| Crystal | Symmetry | Case | Theory | Remark | Result |
|---|---|---|---|---|---|
| α-Al2O3 | R-3c | N–H complex (N_O–H_i) | r2SCAN | N_O–H_i(+4) may not be converged; the host may rearrange around N_O–H_i(+4) | metastable (4+/3+) defect level above the top of the valence band -0.41 eV |
| wurtzite ZnO | P63mc | N–vacancy complex (N_O–Vac_Zn) | HSE06 | N_O–v_Zn can rearrange into a lower defect | metastable (-/2-) defect level above the top of the valence band 1.43 eV; metastable (-/2-) defect level below the bottom of the conduction band 1.10 eV |
| alpha-quartz GeO2 | - | vacancy–H complex (Vac_Ge–H_i) | HSE06 | v_Ge–H_i can rearrange into a lower defect | metastable (-/2-) defect level above the top of the valence band 4.32 eV; metastable (-/2-) defect level below the bottom of the conduction band 1.15 eV |
| HfO2 | Pca21 | Sc–Ti complex (Sc_Hf–Ti_Hf) | HSE06 | some electrons of Sc_Hf–Ti_Hf(-6) may be the host's own; Sc_Hf–Ti_Hf(-6) may not be converged | metastable (5-/6-) defect level above the top of the valence band 5.77 eV; metastable (5-/6-) defect level below the bottom of the conduction band 0.32 eV |
| monoclinic ZrO2 | P21/c | C on O's site next to Ge on Zr's site | r2SCAN | - | metastable (-/2-) defect level above the top of the valence band 2.36 eV; metastable (2-/3-) defect level above the top of the valence band 4.23 eV |
| β-Si3N4 | - | Ge–H complex (Ge_Si–H_i) | HSE06 | - | metastable (+/0) defect level above the top of the valence band 3.69 eV; metastable (+/0) defect level below the bottom of the conduction band 2.08 eV; metastable (0/-) defect level above the top of the valence band 2.34 eV; metastable (0/-) defect level below the bottom of the conduction band 3.43 eV; metastable (-/2-) defect level above the top of the valence band 5.77 eV; metastable (-/2-) defect level below the bottom of the conduction band 0.01 eV |
| ordered Hf0.5Zr0.5O2 | Pc | Si–W complex (Si_Hf–W_Hf), alloy with ordered site occupancy | HSE06 | - | metastable (-/2-) defect level above the top of the valence band 5.09 eV; metastable (-/2-) defect level below the bottom of the conduction band 0.49 eV; metastable (4-/5-) defect level above the top of the valence band 5.47 eV; metastable (4-/5-) defect level below the bottom of the conduction band 0.11 eV |
| bixbyite In2O3 | Ia-3 | C on O's site next to interstitial H | r2SCAN | - | metastable (2+/+) defect level above the top of the valence band 1.45 eV; metastable (0/-) defect level above the top of the valence band 1.62 eV |
| HfSiO4 | I41/amd | N–Y complex (N_O–Y_Hf) | HSE06 | N_O–Y_Hf(+4) may not be converged; the host may rearrange around N_O–Y_Hf(+4) | metastable (4+/3+) defect level above the top of the valence band 1.38 eV; metastable (4+/3+) defect level below the bottom of the conduction band 5.86 eV |
| 2H-AlN | - | Sc–H complex (Sc_Al–H_i) | HSE06 | - | metastable (+/0) defect level above the top of the valence band 4.34 eV; metastable (+/0) defect level below the bottom of the conduction band 1.26 eV; metastable (0/-) defect level above the top of the valence band 2.07 eV; metastable (0/-) defect level below the bottom of the conduction band 3.52 eV |
| A-type La2O3 | - | Ge–Hf complex (Ge_La–Hf_La) | HSE06 | the host may rearrange around Ge_La–Hf_La(-2) | metastable (-/2-) defect level above the top of the valence band 4.23 eV; metastable (-/2-) defect level below the bottom of the conduction band 1.08 eV |
| monoclinic Ga2O3 | - | Al–vacancy complex (Al_Ga–Vac_O) | r2SCAN | Al_Ga–v_O(+2) has rearranged away from the named sites | metastable (2+/+) defect level above the top of the valence band 2.45 eV |
| zinc-blende ZnSe | - | Al–Cl complex (Al_Zn–Cl_Se) | r2SCAN | - | metastable (2+/+) defect level above the top of the valence band 1.98 eV |
| wurtzite GaN | P63mc | Li–Li complex (Li_Ga–Li_Ga) | HSE06 | the host may rearrange around Li_Ga–Li_Ga(-1) | metastable (-/2-) defect level above the top of the valence band 1.75 eV; metastable (-/2-) defect level below the bottom of the conduction band 1.45 eV |
| alpha-quartz SiO2 | P3221 | C–N complex (C_O–N_O) | HSE06 | - | metastable (2+/+) defect level above the top of the valence band 0.35 eV; metastable (2+/+) defect level below the bottom of the conduction band 7.43 eV |
| zinc-blende ZnS | F-43m | Ag–vacancy complex (Ag_Zn–Vac_S) | r2SCAN | - | metastable (+/0) defect level above the top of the valence band 1.56 eV; metastable (0/-) defect level above the top of the valence band 0.48 eV |